crystal & case & functional & remark & ¹⁷O quadrupole coupling constant (C_Q) [MHz] & EFG asymmetry parameter η \\
\hline
low-density non-crystalline InGaZnO$_{4}$ (mass density 5.53 g/cm³) & O atom (bonded to 1 In, 1 Ga and 1 Zn; 3.14 Å from the defect) at an O vacancy (charge +2; the missing O was bonded to 3 In and 1 Ga; nearest metals In at 1.7 Å, Ga at 2.5 Å, In at 2.5 Å, In at 2.6 Å and Zn at 3.0 Å) & r2SCAN meta-GGA & such values missed their lab check; a learned potential made the glass; includes a lasting rearrangement of the glass & -5.01 & 0.56 \\